First-principles data

HSE run on monoclinic zirconium oxide [P2₁/c, no. 14], V_Zr-Cl_O (remark: Cl_O–v_Zr can rearrange into a lower defect; the host may rearrange around v_Zr(-2); v_Zr can rearrange into a lower defect) finished: pairing energy (energy cost of separating the pair) for (Cl_O–V_Zr)¹⁻ formed from Cl_O¹⁺ + V_Zr²⁻ = 3.16 eV
HSE run on beta-gallia [C2/m, no. 12], V_O-F_O finished: pairing energy (energy cost of separating the pair) for (F_O–V_O)³⁺ formed from F_O¹⁺ + V_O²⁺ = -0.70 eV, pairing energy (energy cost of separating the pair) for (F_O–V_O)¹⁺ formed from F_O¹⁺ + V_O⁰ = 0.33 eV
r²SCAN run on wurtzite gallium(III) nitride [P6₃mc, no. 186], Sn_Ga-Fe_Ga finished: pairing energy (energy cost of separating the pair) for (Fe_Ga–Sn_Ga)¹⁺ formed from Fe_Ga⁰ + Sn_Ga¹⁺ = 0.02 eV, pairing energy (energy cost of separating the pair) for (Fe_Ga–Sn_Ga)⁰ formed from Fe_Ga¹⁻ + Sn_Ga¹⁺ = 0.53 eV
HSE run on 4H-carborundum, Oᵢ-Be_Si (remark: Be_Si–O_i can rearrange into a lower defect) finished: pairing energy (energy cost of separating the pair) for Fermi energy at the valence band edge = 2.23 eV, pairing energy (energy cost of separating the pair) for Fermi energy at mid-gap = 1.13 eV, pairing energy (energy cost of separating the pair) for Fermi energy at the conduction band edge = -0.43 eV, pairing energy (energy cost of separating the pair) for neutral defects = 2.60 eV
HSE run on zinc-blende gallium(III) arsenide [F-43m, no. 216], Zn_Ga-Mg_Ga finished: pairing energy (energy cost of separating the pair) for (Mg_Ga–Zn_Ga)²⁻ formed from Mg_Ga¹⁻ + Zn_Ga¹⁻ = -0.29 eV
HSE run on diamond cubic elemental silicon, Clᵢ-Se_Si finished: pairing energy (energy cost of separating the pair) for Fermi energy at the valence band edge = 0.13 eV, pairing energy (energy cost of separating the pair) for Fermi energy at mid-gap = 1.24 eV, pairing energy (energy cost of separating the pair) for Fermi energy at the conduction band edge = 1.57 eV, pairing energy (energy cost of separating the pair) for neutral defects = 1.57 eV
HSE run on o-hafnium dioxide [Pca2₁, no. 29], Hᵢ-V_Hf (remark: the host may rearrange around v_Hf–H_i(0); the host may rearrange around v_Hf(-1); v_Hf can rearrange into a lower defect) finished: pairing energy (energy cost of separating the pair) for (V_Hf–Hᵢ)⁰ formed from V_Hf¹⁻ + Hᵢ¹⁺ = 1.62 eV
HSE run on boron nitride [F-43m, no. 216], V_B-O_N finished: pairing energy (energy cost of separating the pair) for Fermi energy at the valence band edge = 1.03 eV, pairing energy (energy cost of separating the pair) for Fermi energy at mid-gap = 3.54 eV, pairing energy (energy cost of separating the pair) for neutral defects = 6.08 eV
r²SCAN run on c-indium sesquioxide, V_In-Mg_In (remark: Mg_In–v_In(-4) may not be converged) finished: pairing energy (energy cost of separating the pair) for (Mg_In–V_In)⁴⁻ formed from Mg_In¹⁻ + V_In³⁻ = -1.06 eV
HSE run on alpha-quartz SiO2 [P3221], Zr on Si's site next to interstitial Na (remark: the host may rearrange around Zr_Si–Na_i(-1); the host may rearrange around Na_i(-1)) finished: pairing energy (energy cost of separating the pair) for Fermi energy at the conduction band edge = 0.83 eV
PBE0 run on sapphire (aluminium oxide), Zr_Al-Cl_O (remark: Cl_O–Zr_Al(-2) has rearranged away from the named sites; the host may rearrange around Cl_O–Zr_Al(-2); the host may rearrange around Cl_O(-1)) finished: pairing energy (energy cost of separating the pair) for (Cl_O–Zr_Al)²⁻ formed from Cl_O¹⁻ + Zr_Al¹⁻ = 1.29 eV
HSE run on diamond-cubic germanium, C_Ge-Al_Ge finished: pairing energy (energy cost of separating the pair) for Fermi energy at the valence band edge = 0.64 eV, pairing energy (energy cost of separating the pair) for Fermi energy at mid-gap = 0.64 eV, pairing energy (energy cost of separating the pair) for Fermi energy at the conduction band edge = 0.64 eV, pairing energy (energy cost of separating the pair) for neutral defects = 0.64 eV